Calculated properties

Q: What does r2SCAN shifted to the HSE06 gap give for Na4Pa3NbN8 (R-3m)?
A: The refractive index at long wavelengths is 2.58, the electronic permittivity is 6.65, the refractive index at 589 nm is 2.79, the birefringence at long wavelengths is 0.541, the birefringence at 589 nm is 0.675 and the onset of direct absorption at 1 per μm is 2.92 eV.

Q: What does r2SCAN+rVV10 give for Ta3WSe2S6 (Imm2)?
A: The electrons per atom (filled shells, Ta 5d) is 3.9, the electrons per atom (filled shells, W 5d) is 4.8, the band centre from the Fermi level (filled shells, W 5d) is -3.17 eV, the electrons per atom (filled shells, Se 4p) is 4.3, the band centre from the Fermi level (filled shells, Se 4p) is -2.85 eV and the electrons per atom (filled shells, S 3p) is 4.4.